Simulation summary

With r2SCAN, we obtain for VWPd4 (space group P4/mmm) a compression modulus of 198 GPa.